First-principles data

DFT-PBEsol gives a neutral boron vacancy defect in RuW2B2 (#127) (30-atom cell, chemical potentials of the pure elements) a defect formation enthalpy ΔHf of 2.43 eV. DFT-PBEsol predicts that a neutral aluminum vacancy defect in Al2ZnAu4La (#166) (32-atom cell, chemical potentials of the pure elements) (remark: doubtful) has a defect formation enthalpy ΔHf of 1.38 eV. MACE-MPA-0 (machine-learned potential) predicts that a neutral Li vacancy in Na2Li2ZrO4 (C2/m) (27-atom cell, from the pure elements) has a defect formation enthalpy ΔHf of 3.13 eV. optB86b-vdW gives a neutral Ag-on-Ta antisite in TaCo4Ag (F-43m) (24-atom cell, from the pure elements) (remark: doubtful: it includes the strain energy of another functional's geometry) a defect formation enthalpy ΔHf of 2.35 eV. DFT-r2SCAN gives neutral lead on the mercury site in HgPb2S2I2 (#12) (35-atom cell, chemical potentials of the pure elements) (remark: doubtful: it includes the strain energy of another functional's geometry) a defect formation enthalpy ΔHf of -0.10 eV. DFT-r2SCAN gives a neutral lanthanum vacancy defect in LaCsTe2 (#166) (28-atom cell, chemical potentials of the pure elements) a defect formation enthalpy ΔHf of 8.20 eV. DFT-r2SCAN gives a neutral copper vacancy defect in Al2CuCo2 (#139) (25-atom cell, chemical potentials of the pure elements) (remark: doubtful: it includes the strain energy of another functional's geometry) a defect formation enthalpy ΔHf of 0.36 eV. TM predicts that a neutral tellurium vacancy defect in Na2SiTeO6 (#146) (40-atom cell, chemical potentials of the pure elements) (remark: doubtful: it includes the strain energy of another functional's geometry) has a defect formation enthalpy ΔHf of 12.04 eV. DFT-PBEsol gives a neutral platinum vacancy defect in Sn3PtBa (#107) (25-atom cell, chemical potentials of the pure elements) a defect formation enthalpy ΔHf of 1.98 eV. r2SCAN-L gives a neutral Cd vacancy in CdZn2Se2Te (P3m1) (24-atom cell, from the pure elements) (remark: doubtful: it includes the strain energy of another functional's geometry) a defect formation enthalpy ΔHf of 2.81 eV. PET-OMat-S (machine-learned potential) predicts that a neutral B interstitial in Al2B4N5As (R3) (48-atom cell, from the pure elements) has a defect formation enthalpy ΔHf of 1.95 eV. vdW-DF2 gives a neutral cesium vacancy defect in RhKCs2F6 (#225) (40-atom cell, chemical potentials of the pure elements) (remark: doubtful: it includes the strain energy of another functional's geometry) a defect formation enthalpy ΔHf of 4.78 eV. r2SCAN+D4 gives a neutral hydrogen interstitial in BiSr4Br5 (#12) (30-atom cell, chemical potentials of the pure elements) (remark: doubtful: it includes the strain energy of another functional's geometry) a defect formation enthalpy ΔHf of 0.93 eV. DFT-HSE06 predicts that a neutral hafnium vacancy defect (site 2 of 2) in NbTaHfN3 (#156) (48-atom cell, chemical potentials of the pure elements) (remark: doubtful: it includes the strain energy of another functional's geometry) has a defect formation enthalpy ΔHf of 1.41 eV. r2SCAN+rVV10 gives a neutral indium vacancy defect (site 1 of 4) in AlIn4P2As3 (#8) (30-atom cell, chemical potentials of the pure elements) (remark: doubtful: it includes the strain energy of another functional's geometry) a defect formation enthalpy ΔHf of 4.44 eV. r2SCAN+D3(BJ) predicts that a neutral zirconium interstitial in ZrHf2S4Se2 (#164) (36-atom cell, chemical potentials of the pure elements) (remark: doubtful) has a defect formation enthalpy ΔHf of -1.84 eV. DFT-HSE06 gives a neutral sulfur vacancy defect (site 6 of 6) in ZnHg5S6 (#156) (36-atom cell, chemical potentials of the pure elements) (remark: doubtful: it includes the strain energy of another functional's geometry) a defect formation enthalpy ΔHf of 1.47 eV. DFT-PBEsol gives a neutral silicon vacancy defect (5-fold site) in Rh4La2MgSi3 (#115) (30-atom cell, chemical potentials of the pure elements) a defect formation enthalpy ΔHf of 3.50 eV. PET-MAD-S 1.6 (machine-learned potential) predicts that neutral palladium on the scandium site in Pd3Sc3Mg2 (#193) (32-atom cell, chemical potentials of the pure elements) has a defect formation enthalpy ΔHf of 0.43 eV. r2SCAN+D3(BJ) predicts that a neutral nitrogen vacancy defect in HfLaNO2 (#24) (30-atom cell, chemical potentials of the pure elements) (remark: doubtful: it includes the strain energy of another functional's geometry) has a defect formation enthalpy ΔHf of 4.81 eV. r2SCAN+rVV10 gives a neutral K vacancy in K2AgCoH6 (P-3m1) (30-atom cell, from the pure elements) (remark: doubtful: it includes the strain energy of another functional's geometry) a defect formation enthalpy ΔHf of 3.21 eV. vdW-DF-cx predicts that neutral vanadium on the iridium site in IrV3Zr2 (#194) (36-atom cell, chemical potentials of the pure elements) (remark: doubtful: it includes the strain energy of another functional's geometry) has a defect formation enthalpy ΔHf of 2.48 eV. DFT-r2SCAN predicts that a neutral tin vacancy defect in Hf3C2Sn (#194) (36-atom cell, chemical potentials of the pure elements) has a defect formation enthalpy ΔHf of 2.55 eV. SevenNet-0 (machine-learned potential) predicts that a neutral cobalt vacancy defect in Zn2CoMn (#99) (32-atom cell, chemical potentials of the pure elements) has a defect formation enthalpy ΔHf of 0.76 eV.